RhK<sub>2</sub>CsO<sub>2</sub> [No. 139], +3% biaxial strain in the (001) plane | DFT (PBEsol) | magnetic moment: 0.33 Bohr magnetons per atom
LaLi<sub>2</sub>KI<sub>6</sub> [No. 146] | PBEsol+D3(BJ) (remark: doubtful: it includes the strain energy of another functional's geometry) | formation energy per atom: -1.69 eV atom⁻¹
HgAuTa<sub>4</sub>C<sub>2</sub> [No. 187] | PET-OMAD-S (machine-learned potential) | Voigt–Reuss–Hill shear modulus: 91.61 GPa | VRH Young's modulus: 238.0 GPa | second-order elastic constant C<sub>11</sub>: 311.9 GPa | second-order elastic constant C<sub>12</sub>: 123.1 GPa | second-order elastic constant C<sub>13</sub>: 146.1 GPa | second-order elastic constant C<sub>33</sub>: 323.2 GPa
Bi<sub>2</sub>Ca<sub>5</sub>O<sub>2</sub> [No. 123] | DFT (PBEsol) | bulk modulus B: 55 GPa
MoCoNi2Si5 [Imm2] | DFT (PBEsol) | formation energy per atom: -0.38 eV atom⁻¹
NiCoW<sub>2</sub>Nb<sub>4</sub> [No. 166], +2% biaxial strain in the (0001) plane | r2SCAN meta-GGA | strain perpendicular to the (0001) plane: -1.657 %
BiAgSr<sub>2</sub> [No. 123], started as P4/mmm (form 1) | PET-OMAD-S (machine-learned potential) | lowest optical-branch frequency at the BZ center (negative for an imaginary mode): 59.19 cm^-1
ordered In<sub>0.75</sub>Ga<sub>0.25</sub>Te, isolated sheet, +1.5% uniaxial strain along a shortest lattice vector | DFT-LDA | effective mass of electrons: 0.15 m_e